DFT results

At the optB88-vdW on rev-vdW-DF2 geometries level, an ordered monolayer of the amine C8H19N (R-NH2 → RNH2*, R = octyl) on clean Cu(110) (molecules packed at 5.58 per nm², 1 to a cell) (remark: not checked against measurements; noisy by about 0.05 eV) shows a work function of the uncoated surface of 4.75 eV.
According to HSE06-D3(BJ)//r²SCAN+rVV10 with a ωB97M-V cluster correction, the etch step (*Ge)2(*GeH)Ge• + CH3F(g) → (*Ge)2(*GeH)GeF + CH3(g) (the dangling bond taking F from CH3F) on (100) germanium with a 2×1 dimer reconstruction and every dimer atom singly H-terminated (1.28 nm² supercell) (remark: not checked against measurements) has an adsorption energy before reaction (negative if bound) of -0.21 eV, a reaction energy (from the separated reactants to the separated products) of 0.09 eV, a reaction energy (from the separated reactants to the adsorbed products, before desorption) of -0.10 eV and a desorption energy of the gaseous product of 0.19 eV.
At the HSE06 on r²SCAN geometries level, an O atom (bonded to 3 In and 1 Zn; 2.57 Å from the defect) at an O vacancy holding two H (charge 0; as two H on metals; the missing O was bonded to 4 In; nearest metals In at 2.1 Å, In at 2.2 Å, In at 2.4 Å, In at 2.6 Å and In at 3.8 Å) in amorphous 3:1:1 indium-gallium-zinc oxide (remark: such values missed their lab check; a learned potential made the glass; the structure isn't a minimum in HSE06) shows a quadrupole coupling C_Q of ¹⁷O of 2.13 MHz.
At the LAK on r²SCAN geometries level, an O atom (bonded to 1 In, 2 Ga and 1 Zn; 2.51 Å from the defect) at an O vacancy holding two H (charge 0; as two H on metals; the missing O was bonded to 1 In, 1 Ga and 1 Zn; nearest metals Zn at 2.1 Å, Ga at 2.2 Å, In at 2.6 Å, Ga at 2.8 Å and Zn at 3.1 Å) in amorphous In-Ga-Zn oxide (In:Ga:Zn = 1:4:1) (remark: such values missed their lab check; a learned potential made the glass) shows a quadrupole coupling C_Q of ¹⁷O of 1.70 MHz.